{"compound": "LaLuV2O8", "space_group": "#119", "system": "same cell size and shape as LuInV2O8", "method": "HISS", "calculated E_gap [eV]": 5.30}
{"compound": "PtSn3S7Se", "space_group": "#160", "method": "PBEsol", "lowest zone-centre optic mode frequency (negative when imaginary) [cm⁻¹]": 62.53}
{"compound": "VWSe2Te2", "space_group": "P3m1", "method": "r2SCAN+rVV10", "remark": "without LO-TO splitting", "top zone-centre optical mode [cm⁻¹]": 335}
{"compound": "LaNiCuSi", "space_group": "#187", "method": "rev-vdW-DF2", "remark": "doubtful: it includes the strain energy of another functional's geometry", "heat of formation [eV atom⁻¹]": -0.52}
{"compound": "BiSeO", "space_group": "I4/mmm", "method": "r2SCAN", "electron band mass [mₑ]": 0.28}
{"compound": "AuGaS2", "space_group": "R-3m", "method": "r2SCAN", "m_h* (harmonic average over directions) [mₑ]": 0.551}
{"compound": "YCuSe2", "space_group": "#156", "method": "r2SCAN", "remark": "without LO-TO splitting", "top zone-centre optical mode [cm⁻¹]": 221}
{"compound": "Sc2SbBi", "space_group": "#194", "method": "PBEsol", "heat of formation [eV atom⁻¹]": -0.87}
{"compound": "ordered Cd0.25Mg0.5Zn0.25Se0.25Te0.75", "space_group": "#38", "method": "PBEsol", "remark": "without LO-TO splitting", "top zone-centre optical mode [cm⁻¹]": 278}
{"compound": "Ba2HgAuAs2", "space_group": "#187", "method": "HSE06", "calculated E_gap [eV]": 0.00}
{"compound": "ordered Cd0.75Zn0.25S0.5Te0.5", "space_group": "#25", "method": "OFR2", "calculated E_gap [eV]": 0.74}
{"compound": "Pb3HgTe4", "space_group": "#65", "method": "LDA", "calculated E_gap [eV]": 0.00}
{"compound": "ZrTiZnIn", "space_group": "#99", "method": "PET-OMat-S (machine-learned potential)", "c44 [GPa]": 70.31, "Poisson's ratio ν_H in the Hill approximation": 0.308, "longitudinal wave velocity of the polycrystalline aggregate [km/s]": 4.629, "transverse acoustic velocity v_T in polycrystalline form [km/s]": 2.440, "Debye temperature from elastic wave velocities [K]": 304.9}
{"compound": "Fe2Co4NiPtB4", "space_group": "#38", "method": "PET-OMat-S (machine-learned potential)", "volume per atom [Å³/atom]": 9.3}
{"compound": "InAlB2P4", "space_group": "Pmm2", "system": "at 7.5 GPa", "method": "PBEsol", "volume per atom [Å³/atom]": 15.6}
{"compound": "MgTiAu4", "space_group": "#65", "method": "HSE06", "volume per atom [Å³/atom]": 17.0}
{"compound": "YAu5", "space_group": "#123", "method": "PBEsol", "incompressibility [GPa]": 134}
{"compound": "Ta4Cr", "space_group": "#166", "method": "HSE03", "volume per atom [Å³/atom]": 16.8}
{"compound": "Al5NP4", "space_group": "#44", "method": "LDA", "electron band mass [mₑ]": 0.42}
{"compound": "Cs2CdZn2O4", "space_group": "#12", "method": "mTASK", "calculated E_gap [eV]": 2.84}
{"compound": "Cs3AgO", "space_group": "P63/mmc", "method": "r2SCAN+D4", "average electronic part of the relative permittivity": 4.827, "long-wavelength refractive index n_∞ averaged over polarisation directions": 2.197}
{"compound": "LiMgTeI", "space_group": "R3m", "method": "r2SCAN", "remark": "doubtful", "m_h* (harmonic average over directions) [mₑ]": 0.536}
{"compound": "NaAuS3", "space_group": "#15", "method": "r2SCAN", "volume per atom [Å³/atom]": 24.2}
{"compound": "RbP3", "space_group": "#140", "method": "OFR2", "heat of formation [eV atom⁻¹]": 0.07}